First-principles data

## CaAg11Zn (P-1), neutral Ag vacancy (next to 9 Ag, 2 Ca and 1 Zn), 26-atom cell
r2SCAN+D4 results
DOS within ~0.4 eV of EF: 0.302 states/eV per atom

## VBr2I (No. 63), S_Br, substituted fraction x = 1/16
DFT-LDA results
DOS within ~0.4 eV of EF: 0.658 states/eV per atom
degree of spin polarisation around EF: 84.23 %
net spin magnetisation per cell: 14.97 μB
highest spin magnetic moment among all atomic sites: 2.055 μB

## Hf5Al11 (No. 99), neutral H_i, calculated in a cell of 32 atoms
rev-vdW-DF2 results
DOS within ~0.4 eV of EF: 0.348 states/eV per atom

## L21 TiCu2Al, Li_Al, substituted fraction x = 1/8
DFT (PBEsol) results
DOS within ~0.4 eV of EF: 0.409 states/eV per atom

## TiCr2Mn (No. 216)
DFT (r2SCAN) results
DOS within ~0.4 eV of EF: 0.730 states/eV per atom

## Ta2Mo (P-3m1)
DFT (r2SCAN) results
DOS within ~0.4 eV of EF: 0.947 states/eV per atom

## CuAl2-type AgIn2, Al_In, 6.25% Al-doped
AM05 results
remark: doubtful: the k-mesh, or the interpolation on it, may be too coarse
DOS within ~0.4 eV of EF: 0.361 states/eV per atom

## HfPd2Au (P4/mmm), neutral Hf-on-Au antisite, 32-atom cell
DFT (PBEsol) results
DOS within ~0.4 eV of EF: 0.424 states/eV per atom

## TaW3S2Se6 (No. 6), neutral Se_W (site 2 of 3), calculated in a cell of 24 atoms
DFT (r2SCAN) results
DOS within ~0.4 eV of EF: 0.166 states/eV per atom

## YZrPSe (No. 160), neutral Vac_Y, calculated in a cell of 28 atoms
DFT (r2SCAN) results
DOS within ~0.4 eV of EF: 0.360 states/eV per atom

## Ti2W2N3 (No. 139), P_N (next to 4 Ti and 2 W), substituted fraction x = 1/15
hybrid DFT (HSE06) results
DOS within ~0.4 eV of EF: 0.284 states/eV per atom

## Ca2Pd3Sb2 (No. 12), neutral Sb_Ca, calculated in a cell of 28 atoms
DFT (r2SCAN) results
DOS within ~0.4 eV of EF: 0.371 states/eV per atom

## Y2Au3AgGa4 (P-4m2), neutral Y interstitial, 30-atom cell
SOGGA results
DOS within ~0.4 eV of EF: 0.398 states/eV per atom

## Mg4IrPtSn2 (No. 187), Mn_Ir, substituted fraction x = 1/4
DFT-LDA results
DOS within ~0.4 eV of EF: 0.331 states/eV per atom
degree of spin polarisation around EF: -28.81 %
highest spin magnetic moment among all atomic sites: 2.434 μB

## anti-NiAs-type NbN, La_Nb, substituted fraction x = 1/18
DFT (r2SCAN) results
DOS within ~0.4 eV of EF: 0.259 states/eV per atom

## VFe6Ga (No. 123), Al_Ga, substituted fraction x = 1/4
DFT (r2SCAN) results
remark: doubtful
DOS within ~0.4 eV of EF: 0.604 states/eV per atom
degree of spin polarisation around EF: -27.21 %
net spin magnetisation per cell: 51.84 μB
highest spin magnetic moment among all atomic sites: 2.714 μB

## LaYIr2P2O2 (P4mm)
HLE17 results
DOS within ~0.4 eV of EF: 0.596 states/eV per atom

## Ta3W (No. 166)
HSE03 results
DOS within ~0.4 eV of EF: 0.903 states/eV per atom

## TaW2MoSe8 (No. 187)
r2SCAN-L results
DOS within ~0.4 eV of EF: 0.216 states/eV per atom

## Ta5W2CN6 (P3m1), Ti substituting for W (site 2 of 2), 25% Ti
DFT (r2SCAN) results
DOS within ~0.4 eV of EF: 0.291 states/eV per atom

## PtCu3 (No. 221), Al_Cu, substituted fraction x = 1/24
DFT (PBEsol) results
DOS within ~0.4 eV of EF: 0.370 states/eV per atom

## NaRuBi2O6 (R3), Se substituting for O (3-fold site), 1 in 18
hybrid DFT (HSE06) results
DOS within ~0.4 eV of EF: 0.243 states/eV per atom

## CaF2-type NiSi2
rMS-RPBEl results
DOS within ~0.4 eV of EF: 0.290 states/eV per atom

## MgSc2Sn (No. 123), neutral B_i, calculated in a cell of 32 atoms
MS-B86bl results
DOS within ~0.4 eV of EF: 0.834 states/eV per atom